Computed values

With r2SCAN, of the electrons alone, at long wavelengths, we obtain for Sr3Lu(PO4)3 [R3c] an optical refractive index of 1.659 and a linear birefringence of 0.008.
Calculations on AlIrS [P213] with r2SCAN yield a N(EF) of 0.531 per eV per atom.
With linear response in PBEsol, we obtain for SrPdH2 [P4/mmm] an electron-phonon coupling constant λ of 0.34.
With r2SCAN+rVV10, we obtain for CaTl2Bi2Se2 [R-3m] an E_form of -0.8 eV per atom.